Calculated properties

When Cu on the Cd site in monoclinic SnCdPb2Se4 (P2/m) (1 in 4) is calculated with r2SCAN+rVV10+SOC (remark: doubtful: it includes the strain energy of another functional's geometry), the substitution energy is 1.24 eV.
When In on the Cd site in orthorhombic CdMg3O4 (Cmmm) (1 in 4) is calculated with LDA, the substitution energy is 0.60 eV.
When Ba substituting for Ca in CaNiAsN (P4/nmm) (1 in 8) is calculated with rev-vdW-DF2 (remark: doubtful: it includes the strain energy of another functional's geometry), the substitution energy is 0.97 eV.
When N on the O site (site 1 of 3) in monoclinic Bi2RuCaO8 (P2/m) (1 in 16) is calculated with PBEsol, the substitution energy is 4.32 eV.
When Ru on the Lu site in M-type TaLuO4 (C2/c) (1 in 4) is calculated with r2SCAN, the substitution energy is 9.67 eV.
We ran MACE-MPA-0 (machine-learned potential) on Co on the Si site (site 6 of 9) in trigonal Sn2Si9C (P3m1) (1 in 27) and found that its substitution energy is 0.87 eV.
We ran PBEsol on Zn substituting for Mg (5-fold site) in Mg5Si3 (I4/mcm) (1 in 40) (remark: doubtful: the cells may differ in a second way, such as a distortion that only some of them made, so their differences needn't come from the stated change) and found that its substitution energy is 0.62 eV.
We ran optB88-vdW on H substituting for N in Ca4Pd2N (I4/mmm) (1 in 5) (remark: doubtful: it includes the strain energy of another functional's geometry) and found that its substitution energy is 1.00 eV.
When As on the S site in orthorhombic LuSBr (Pmmn) (1 in 8) is calculated with rVV10, the substitution energy is 3.51 eV.
When Sn on the Ge site in cubic Co7Ti4Ge6 (Im-3m) (1 in 12) is calculated with vdW-DF2 (remark: doubtful: it includes the strain energy of another functional's geometry), the substitution energy is 1.02 eV.
When W substituting for Bi (3-fold site) in laitakarite (Bi4Se3) (R-3m) (1 in 16) is calculated with rVV10, the substitution energy is 4.16 eV.
When Zn on the Sn site in cubic SnIrNb6 (Pm-3) (1 in 4) is calculated with HSE06 (remark: doubtful: it includes the strain energy of another functional's geometry), the substitution energy is 0.32 eV.
When Br on the C site in rhombohedral AlTi3C (R-3m) (1 in 7) is calculated with PET-OMAD-S (machine-learned potential), the substitution energy is 3.87 eV.
We ran HSE06 on Sn on the Mg site (next to 2 Ca and 10 Mg) in hexagonal HfMg14Ca (P-6m2) (1 in 28) (remark: doubtful: it includes the strain energy of another functional's geometry) and found that its substitution energy is -0.89 eV.
We ran r2SCAN on Bi on the In site in rhombohedral ZnGaInO4 (R3m) (1 in 4) and found that its substitution energy is 2.21 eV.
When Pd on the Ag site in orthorhombic AgAu3Cs4 (Pmm2) (1 in 4) is calculated with optPBE-vdW (remark: doubtful: it includes the strain energy of another functional's geometry), the substitution energy is 0.49 eV.